Simulation summary

We ran PBEsol on the band of the Si-N stretch of NH2 bonded to Si (mixed with the motion of the slab's own bonds; 2 modes per cell) at the reacting site before the step N-H* + HfCl4 → N-HfCl3* + HCl on silicon (100)-(2×1) surface with one NH2 group and one hydrogen atom per dimer and the groups lined up on one side of the row (cell area 1.2 nm²) and found that its average length of the stretching bonds is 1.751 Å.

We ran rev-vdW-DF2 on the band of the Si-O stretch of O bonded to Ru and Si (one mode per cell) at the reacting site after the step O-H* + Ru(EtCp)(dmpd) → O-Ru(EtCp)* + Hdmpd (dmpd = 2,4-dimethylpentadienyl) on α-cristobalite SiO2(101) surface with 4.9 single silanol groups per nm² (cell area 1.6 nm²) (remark: the product may have lower forms) and found that its average length of the stretching bonds is 1.605 Å.